Calculated properties

1. zirconium titanium telluride Zr2TiTe6 (space group C2/m): r²SCAN+rVV10 bulk modulus B0 28 GPa
2. La2Ga2Al intermetallic (space group C2/m): DFT (r2SCAN) bulk modulus B0 57 GPa
3. copper manganese telluride CuMn5Te8 (space group F-43m): r²SCAN+rVV10 bulk modulus B0 54 GPa
4. RuSbO4 (space group P21/c): DFT (r2SCAN) bulk modulus B0 228 GPa
5. MgV2O4 (space group I41/a): r²SCAN+U bulk modulus B0 176 GPa
6. francium manganese bromide FrMnBr3 (space group P6_3/mmc): r²SCAN+U+rVV10 bulk modulus B0 18 GPa
7. V4Mo3Al intermetallic (space group P4/mmm): DFT (r2SCAN) bulk modulus B0 213 GPa
8. Na6Ge2S7 (space group C2/c): DFT (r2SCAN) bulk modulus B0 26 GPa
9. BaAu5 intermetallic (space group P6/mmm): DFT (r2SCAN) bulk modulus B0 92 GPa
10. Fe6NiGe (space group C2/m): DFT (r2SCAN) bulk modulus B0 164 GPa
11. Nb4InO5F (space group P4/mmm): DFT (r2SCAN) bulk modulus B0 161 GPa
12. Th2Zn17-type Zn17Sm2: DFT (r2SCAN) bulk modulus B0 94 GPa
13. Y2Au3Al6 (space group P-62m): DFT (r2SCAN) bulk modulus B0 100 GPa
14. CaCr3O13P3 (space group P2_1/m): r²SCAN+U bulk modulus B0 112 GPa
15. CaPtInGa intermetallic (space group C2/m): DFT (r2SCAN) bulk modulus B0 72 GPa
16. PdAu7 intermetallic (space group Fm-3m): DFT (r2SCAN) bulk modulus B0 158 GPa